DFT results

Compound & Functional & Computed min. direct gap [eV] & experiment \\
\hline
ReO3-type aluminum trifluoride & GGA-PBE & 8.345 & AlF3 (R-3c): band gap = 11.0 eV (approximate value) \\